First-principles data

gaseous SeH(OEt) (name: ethoxohydridoselenium) was studied in PBE0-D3(BJ)//ωB97X-D3(BJ) (remark: not checked against measurements; the ion is at best metastable), where its adiabatic ionisation potential (AIP) equals 8.42 eV.
Within ωB97X-D3(BJ), gaseous Rh(C2H4)(CO)⁻ (singlet, anion of: carbonyl(ethylene)rhodium) is found to have an E_ZPE of 1.636 eV.
Within rev-vdW-DF2, CCCC adsorbed on Al/Ir-terminated IrAl(110) (remark: this method missed its lab check) is found to have a formation energy (reference species: CH₄(g), H₂(g)) of 7.68 eV.
Within harmonic transition-state theory on r²SCAN+rVV10//rev-vdW-DF2, C₂H₄_ad → 2 CH₂_ad on Ru(0001) (remark: the same calculation in rev-vdW-DF2 missed its lab check on barriers) is found to have a lg(k_fwd/s⁻¹) at 200 °C of 3.3, a lg(k_fwd/s⁻¹) at 300 °C of 5.1, a lg(k_fwd/s⁻¹) at 400 °C of 6.3, a lg(k_rev/s⁻¹) at 300 °C, site-normalised, unit coverages of 2.1 and a log10 of the probability of reaction per surface impingement from the gas at 300 °C of 0.0.
Within r²SCAN+rVV10, Zn-doped tetragonal (P42/nmc) ZrO₂ with Zn on 3.12% of cation sites and compensating vacancies on 1.56% of O sites (clamped to the polar phase's (001) plane at 0% biaxial strain, in its own lowest orientation, one quasi-random Zr31ZnO63 cell) (remark: this method missed its lab check) is found to have a tr(ε^S)/3 (static, relative) of 49.0, a static permittivity normal to the film at fixed strain, with its fourfold axis in the film's plane of 65.0, a smallest eigenvalue of the static εr tensor at zero strain change of 18.6, a second-largest principal static permittivity at constant strain of 62.4 and an ε_max^S (static, largest principal value) of 66.0.
the aqueous-phase process H₃PO₄ + SiH(OH)₂(NHSiH₃) → SiH₃(NH₂) + P(O)(OH)₂(OSiH(OH)₂) (undissociated molecules at 1 mol/L in pure water, no explicit solvent) was studied in LC-ωPBE-D3(BJ)/SMD//B3LYP-D4 (remark: checked against only a few measurements), where its reaction free energy at 25 °C equals -28.3 kJ/mol.
monoclinic P21/c HfO₂ (clamped to the polar phase's (011) plane at -1% biaxial strain, in its own lowest orientation) was studied in r²SCAN+rVV10 (remark: not checked against measurements), where its tr(ε^S)/3 (static, relative) equals 20.7, its static permittivity normal to the film (at fixed strain, with its long axis at about 45° to the film's normal, its twofold axis in the film's plane and the normal within its acute angle) equals 17.4, its one third of the trace of the optical dielectric tensor equals 4.57, its smallest eigenvalue of the static εr tensor at zero strain change equals 15.2, its second-largest principal static permittivity at constant strain equals 21.5 and its ε_max^S (static, largest principal value) equals 25.5.
Ir(111) with 25% of its top-layer atoms replaced by Mo was studied in r²SCAN+rVV10 (remark: the added element's arrangement is assumed), where its vacuum work function equals 5.5 eV.
Within ωB97M-V//ωB97X-D3(BJ), the gas-phase dissociation IrF5⁺ → IrF4 + F⁺ (remark: not checked against measurements; includes a large, rough spin-orbit shift) is found to have a dissociation energy at 0 K of 7.04 eV.
Within r²SCAN+rVV10//rev-vdW-DF2, loss of a C atom from CCCCC* to the Al-terminated RuAl(100) surface, leaving CCCC* + C* (remark: the same calculation in rev-vdW-DF2 missed its lab check; a much lower path may exist) is found to have an energy barrier for the surface reaction from the adsorbed initial state of 2.03 eV.
Within rev-vdW-DF2//r²SCAN+rVV10, the etch step (*N)SiF3 + HF(g) + H2O(g) → *NH + H2O(g) + SiF4(g) (HF breaking the last Si-N back bond, with H2O as the proton's relay; once the site has reacted with 2 HF) on (0001) face of beta-Si₃N₄ carrying 6.0 OH and 6.0 NH groups per square nanometer (1.50 nm² cell) (remark: not checked against measurements; the surface is metastable, as it has a lower form) is found to have an energy of co-adsorption of both molecules prior to reaction (exothermic negative) of -1.19 eV, a reaction energy ΔEr (free reactants → free products) of -0.83 eV, a reaction energy from separated reactants to adsorbed products of -1.64 eV and a combined desorption energy of the two volatile products of 0.81 eV.
CCHCHCHCHC* → CHCHCHC* + CHC* on Si-terminated C54-TiSi₂(111) was studied in r²SCAN+rVV10//rev-vdW-DF2 (remark: not checked against measurements; the surface itself rearranges), where its ΔE of reaction with adsorbates at infinite separation equals 0.35 eV.
The reaction PH3(g) + Cl* → PH2* + HCl(g) (exchange with a surface group; the two bonds swap partners) at a surface Si atom that is rebonded to a step on Cl-passivated Si(001)-(2×1) with rebonded SB step edges (4.73 nm² cell) was studied in HSE06-D3(BJ)//r²SCAN+rVV10 (remark: not checked against measurements; a higher saddle may lie on the way; includes a rearrangement after desorption; the saddle covers only a later part of the step), where its overall reaction barrier, maximum energy rise from any state to a subsequent state, including product desorption equals 0.94 eV.
Within CCSD(T)//ωB97X-D3(BJ), the gas-phase ion-pair formation e⁻ + BF(NH2) → BF⁺ + NH2⁻ + e⁻ (remark: not checked against measurements) is found to have an Eth (thermochemical, 0 K) of 13.61 eV.
an H2O impurity (one molecule, intact or as two OH) in amorphous 1:1:2 In-Ga-Zn oxide (charge 0, as two hydroxyls, with O bonded to Ga at 1.89 Å, Zn at 2.05 Å, and O bonded to Ga at 1.91 Å, In at 2.11 Å) was studied in r2SCAN meta-GGA (remark: a learned potential made the glass), where its highest harmonic vibrational frequency of the defect atoms (host fixed) equals 3488 cm^-1 and its ⟨q_Bader⟩ of those O atoms equals -1.31 e.
The etch step (*O)2ZrF2 + HF(g) → (*O)ZrF3···*OH (HF adding across the Zr-O back bond; once the site has reacted with 1 HF; Zr in place of the reacting Si atom; the site also has a dative bond to *OH) on OH-terminated α-cristobalite SiO₂(101) (4.9 single silanols/nm²) (1.63 nm² cell) was studied in HSE06-D3(BJ)//r²SCAN+rVV10 (remark: r2SCAN+rVV10 missed its lab check on barriers), where its activation energy from the adsorbed state equals 0.21 eV, its ΔETS (relative to the separated reactants) equals -0.34 eV and its activation energy of the reverse reaction equals 0.30 eV.
Within LAK, FeB-type hafnium monosilicide (remark: not checked against measurements) is found to have a ballistic-limit conductance per cross-sectional area, current crossing the (111) plane of 0.240 ×10¹⁵ S/m² and a ballistic conductance per area, mean over all planes of 0.234 ×10¹⁵ S/m².
the decomposition of the PO adsorbate to O and P adatoms on mixed Al/Co-terminated CoAl(110) was studied in rev-vdW-DF2 (remark: this method missed its lab check), where its energy barrier for the surface reaction from the adsorbed initial state equals 0.18 eV.
Within ωB97X-D3(BJ), gaseous WCl4Br (name: bromotetrachlorotungsten) is found to have a maximum Cl-W-Cl angle of 179 °.
Within rev-vdW-DF2//r²SCAN+rVV10, the reaction Ge (adatom) + Sb (top layer) → Ge (top layer) + Sb (adatom) (incorporation of an adatom) on clean Si(001)-2×1, with its top layer of Sb (2.36 nm² cell) (remark: not checked against measurements; includes a rearrangement of the surface) is found to have an incorporation energy (negative if favourable) of 0.26 eV.
Within r²SCAN+rVV10, the reaction [C4H9S]* + HfCl4 → Cl* + [C4H9S]HfCl3 at a full inhibitor layer of butanethiol (bound by BuSH → C4H9S* + ½ H2; 5.6 per nm²), less one molecule per cell, on bare TiN(100) slab (1.78 nm² cell) (remark: not checked against measurements; other bonds change too; the reference layer relaxed to a lower form; the separated products may be too high) is found to have a net reaction energy with reactants and products at infinite separation of 1.03 eV.
CCCCC* dissociation to CCC* + C2* on Si-terminated MoSi₂(112) (tetragonal phase) was studied in r²SCAN+rVV10//rev-vdW-DF2 (remark: the same calculation in rev-vdW-DF2 missed its lab check; the surface itself rearranges), where its energy barrier for the surface reaction from the adsorbed initial state equals 2.19 eV.
Within r²SCAN-D4//ωB97X-D3(BJ), the gas-phase dissociative ionization e⁻ + CuH(dmap) → Cu(dmap)⁺ + H + 2 e⁻ (dmap: 1-dimethylamino-2-propoxo) (remark: not checked against measurements) is found to have an Eth (thermochemical, 0 K) of 9.33 eV.
Within r²SCAN+rVV10, Sc-doped tetragonal (P42/nmc) Hf₀.₅Zr₀.₅O₂ with Sc on 6.25% of cation sites and compensating vacancies on 1.56% of O sites (clamped to the polar phase's (111) plane at -2% biaxial strain, in its own lowest orientation, one quasi-random Hf15Zr15Sc2O63 cell) (remark: the tetragonal cell is distorted, and is tetragonal only on average) is found to have a mean qB(Sc) of 2.12 e, a mean qB(Hf) of 2.73 e, a mean qB(Zr) of 2.69 e and a mean qB(O) of -1.36 e.